Ca2Ni [Pnma] | MACE-MPA-0 (machine-learned potential) | Hill-averaged shear modulus G_H: 14.93 GPa | Hill-averaged Young's modulus: 37.83 GPa | Poisson's ratio (Voigt–Reuss–Hill average): 0.267 | polycrystalline longitudinal sound velocity: 4.223 km s⁻¹ | transverse acoustic velocity v_T in polycrystalline form: 2.381 km s⁻¹ | elastic-constant Debye temperature T_D: 256.1 K
Hf3SSe3Te2 [P3m1], neutral sulfur vacancy, cell size N_atoms = 36 | rVV10 | N(E) within ~0.4 eV of E_F: 0.359 states/eV per atom
Ti6Nb3FeCo2 [Cmmm] | PET-OMat-S (machine-learned potential) | atomic volume: 15.4 Å3/atom
MgCdZn2Se4 [Cm] | r2SCAN | lattice parameter a: 13.70 Å | cell parameter along the b axis: 4.123 Å | cell length c: 7.199 Å
RuCo3 [P-6m2], (11-20) facet, thickness t = 5.1 Å | MACE-MPA-0 (machine-learned potential) | surface energy per unit area: 2.54 J/m^2
SrAs [P-6m2], neutral strontium vacancy (site 1 of 2), cell size N_atoms = 32 | r2SCAN+D3(BJ) | theoretical electronic gap between occupied and empty levels: 0.000 eV
Nb5Ni, thin (010)-oriented layer, ~13 Å thick ({110} of the parent cubic lattice), outermost Nb replaced by Ta | r2SCAN | N(E) within ~0.2 eV of E_F: 1.143 states/eV per atom
InAu2Sb [P4/mmm], (110) facet, thickness t = 5.6 Å | PBEsol (remark: doubtful) | N(E) within ~0.2 eV of E_F: 0.425 states/eV per atom
Ag2ZnSiO4 [Pc], copper on the zinc site, 1 in every 4 substituted | r2SCAN | lattice parameter a: 5.535 Å | cell parameter along the b axis: 5.452 Å | cell length c: 8.687 Å | average distance from the impurity site to the 4 nearest atoms: 1.970 Å | volume change per atom: -0.339 %
scandium sesquitelluride [Fddd], (001) facet, thickness t = 6.1 Å | HISS | ionization potential (IP): 5.49 eV
BaCa2Sn [Cmcm], (001) facet, thickness t = 9.0 Å | r2SCAN | N(E) within ~0.2 eV of E_F: 1.139 states/eV per atom
Mn4Ru4Rh4Si3Ge [P-43m] | PBEsol | formation energy: -0.47 eV atom⁻¹
TeP2O6Cl2 [P-3] | SevenNet-0+D3(BJ) (machine-learned potential) | Hill-averaged shear modulus G_H: 7.53 GPa | Hill-averaged Young's modulus: 17.53 GPa | elastic stiffness constant C11: 23.37 GPa | elastic stiffness constant C12: 0.95 GPa | elastic stiffness constant C13: 4.74 GPa | elastic stiffness constant C33: 12.55 GPa
Pt2AuCu9 [P4/mmm] | v2-sregTM | N(E) within ~0.4 eV of E_F: 0.330 states/eV per atom
A15 Mo3Al [Pm-3n], arsenic on the molybdenum site, 1 in every 24 substituted | PET-OMAD-S (machine-learned potential) | substitution energy E_sub: 1.39 eV
BaYb2NiO5, thin (100)-oriented layer, approximately 7 Å thick, with Co on the outermost Ni sites | PBEsol (remark: doubtful; 4f levels left out) | electron affinity (EA): 2.29 eV
MgSc4AgZn2 [R-3m], mercury on the silver site, 14.3% Hg substitution | r2SCAN | lattice parameter a: 4.828 Å | cell length c: 23.70 Å | average distance from the impurity site to the 8 nearest atoms: 2.941 Å | volume change per atom: 0.329 %
YOs2Si2 [I4/mmm], neutral antisite osmium on the silicon sublattice, relative to the pure elements, supercell of 25 atoms | MACE-MPA-0 (machine-learned potential) | formation energy: 2.51 eV
Ta2Mo4C3 [C2/m] | r2SCAN | N(E) within ~0.4 eV of E_F: 0.424 states/eV per atom
Ca3Hf2TaN6 [C2/m], (100) facet, thickness t = 20.8 Å | PBEsol | surface energy per unit area: 1.16 J/m^2
B2 GdAl [Pm-3m], (110) facet, thickness t = 5.1 Å | PBEsol | workfunction: 3.05 eV
RhPd2Cu5 [Fmmm] | PBEsol | N(E) within ~0.4 eV of E_F: 0.941 states/eV per atom
In3Ga4AlN8 [R3m], lead on the indium site (site 2 of 3), 1 in every 9 substituted | TM (remark: doubtful) | net spin magnetic moment per cell: 0.118 μ_B | maximum site-projected spin moment: 0.025 μ_B
Ca2ZnO3 [Immm], (001) facet, thickness t = 14.5 Å | r2SCAN+D3(BJ)-ATM | surface energy per unit area: 1.70 J/m^2